* β-Ge3N4, started as P63: PBEsol static εr 10.1 [experimental value: Ge3N4 (phase not stated): static permittivity 6.5 (film)]